| Compound | Space group | System | Theory | Isotropic hyperfine parameter a for ¹¹B [MHz] | Axial part b of the boron-11 hyperfine tensor (where A∥ = a + 2b) [MHz] | C_Q(¹¹B) [MHz] | Atomic spin population (Voronoi partitioning) [electrons] |
|---|---|---|---|---|---|---|---|
| BN | F-43m | Si on B's site next to a vacancy of N, charge -1, spin 1/2, about C1 symmetry, nucleus: B with 3 N at 1.54 to 1.56 Å and 1 Si at 2.14 Å, with the most spin | DD-PBE0 on HSE06 geometries | 186 | 28.6 | 0.44 | 0.376 |